DFT results

When Be3MgO4 (space group I-42m, no. 121) (-1.5% biaxial strain in (100), no Poisson relaxation) is calculated with PBE, the theoretical E_gap is 5.9 eV.

We ran PBE on CoNi6Al (space group P4/mmm, no. 123) and found that its formation energy per atom is -0.2 eV per atom.

We ran PBE on CaZrO3 (space group P4mm, no. 99) (remark: doubtful) and found that its c lattice constant is 4.442 angstrom.

We ran r²SCAN on WTi3Si2Ge2 (space group Pm, no. 6) (-3.6% biaxial strain in (001), no Poisson relaxation) and found that its E(ε) − E(0) is 43.12 meV per atom and its average in-plane stress (tensile positive) is -13.30 GPa.

When MgCdAl4O8 (space group F-43m, no. 216) is calculated with SevenNet-l3i5 (machine-learned potential), the lowest q = 0 optical phonon frequency ν_opt (minus sign if imaginary) is 156.7 cm^-1.

We ran PBEsol on La2FeAlO6 (space group R-3) (-3% biaxial strain in the (0001) plane) and found that its unit-cell edge length a is 5.202 angstrom, its c lattice constant is 13.30 angstrom, its ρ is 7.297 g/cc, its nearest-neighbor distance averaged over all atoms is 1.986 angstrom, its shortest La–neighbor distance in the first coordination shell is 2.490 angstrom and its longest La–neighbour distance in the first coordination sphere is 2.712 angstrom.

When cubic BN is calculated with HSE03, the theoretical E_gap is 5.5 eV. In experiments on it, the band gap is 6.0 eV (cubic).

When Ca2LaNbO6 (space group Fm-3m, no. 225) is calculated with PBE (remark: doubtful), the m_h* (harmonic average over directions) is 3.567 mₑ.

When 4H-Ge (+2% biaxial strain parallel to (0001)) is calculated with r²SCAN (remark: doubtful), the E(ε) − E(0) is 10.38 meV per atom.

We ran SevenNet-0 (machine-learned potential) on Sr3ZrTi2O9 (space group P-3m1, no. 164) and found that its mean atomic volume is 13 Å3/atom.

We ran LDA on SnZnO2 (space group P4mm) and found that its formation energy per atom is -1.2 eV per atom.

We ran SCAN on Zn5S2Se2Te (space group I-4m2, no. 119) and found that its theoretical lowest direct bandgap is 1.618 eV.